First-principles data

Sr2Sn (Fm-3m) was studied in r²SCAN, where its formation energy equals -0.7 eV/atom.
Within r²SCAN, Na2LaSiO4F (I4/mcm) is found to have a formation energy of -3.1 eV/atom.
Within r²SCAN, ordered Cd0.5Zn0.5Te (Pna21) is found to have a formation energy of -0.6 eV/atom.
Within r²SCAN+rVV10, Cu3PSeS3 (Pc) is found to have a formation energy of -0.3 eV/atom.
Within r²SCAN, TiIr2Sn2 (P-3m1) is found to have a formation energy of -0.5 eV/atom.
Nb4TcSi3 (I4/mcm) was studied in r²SCAN, where its formation energy equals -0.7 eV/atom.
Cs3MgCl5 (I4/mcm) was studied in r²SCAN+rVV10, where its formation energy equals -2.3 eV/atom.
Ca2Rh3Si (P63/mmc) was studied in r²SCAN, where its formation energy equals -0.7 eV/atom.
Within r²SCAN, UCo2B2 (I4/mmm) (no spin) is found to have a formation energy of -0.3 eV/atom.
Within GGA-PBE, Cs3Au3Bi2 (R-3m) is found to have a formation energy of -0.4 eV/atom.
K4Cu3O6 (Cm) was studied in r²SCAN, where its formation energy equals -1.2 eV/atom.
In the lab, Cs2SiF6 (Fm-3m) shows a formation enthalpy of -2801 kJ/mol (298 K). Within r²SCAN0, Cs2SiF6 (P-3m1) is found to have a formation energy of -3.5 eV/atom.